PBEsol predicts that PtAs (space group P6₃/mmc, hexagonal) has a computed energy gap of 0.00 eV.
HISS gives the (10-10) surface of Cu2Al (space group P-3m1) (10.7 Å film) a computed energy gap of 0.00 eV.
When NiTi (austenite, Pm-3m) is measured, the band gap is 0 eV (metallic, no gap). HSEsol predicts that NiTi (space group Pnma, orthorhombic) has a computed energy gap of 0.00 eV.
N12 predicts that Ga₂Al₃P₅ (space group Cm, monoclinic) has a computed energy gap of 1.78 eV.
HISS gives a (010)-oriented Mg₂La₃Au₃Sn surface (space group Amm2, orthorhombic) (thickness t = 19.6 Å) a computed energy gap of 0.00 eV.
HSE12s predicts that Sc₃GeS₂ (space group P3̄m1, trigonal) has a computed energy gap of 0.00 eV.
HSE06 predicts that RuIr2Co (space group I4/mmm) has a computed energy gap of 0.00 eV.
HISS gives the (100) surface of CoPd3Ni4 (space group I4/mmm) (7.4 Å film) a computed energy gap of 0.00 eV.
r²SCAN gives a (112̄0)-oriented disodium diselenide surface (space group P6₃/mmc, hexagonal) (thickness t = 11.6 Å) a computed energy gap of 0.90 eV.
HSE06 predicts that a (010)-oriented MgCdHgTe₃ surface (space group Cm, monoclinic) (thickness t = 4.6 Å) has a computed energy gap of 2.72 eV.
In the lab, ZrSe3 (P21/m) shows an optical gap of 1.2 eV (ZrSe3 type, optical absorption). MS1 predicts that ZrSe3 (space group P21/m) has a computed energy gap of 0.75 eV.
HSE06 predicts that a (112̄0)-oriented CoPt₂Cu₂ surface (space group R3m, rhombohedral) (thickness t = 8.0 Å) has a computed energy gap of 0.00 eV.